Crystal  Functional  Remark  Result
YSi₂(101̄1) (P6/mmm)/Cu₂ZnGeS₄(001) (I4̄2m) contact  r2SCAN+rVV10 with HSE06 band edges  this method failed a lab check: a barrier's change between two metals on one substrate  n-SBH 0.624 eV; p-SBH 1.04 eV
Ti₅Si₃(101̄0) (P6₃/mcm)/Si₂N₂O(110) (Cmc2₁) interface  r2SCAN+rVV10  -  shortest interatomic distance across the interface 2.12 angstrom; interface dipole (ID) -0.537 eV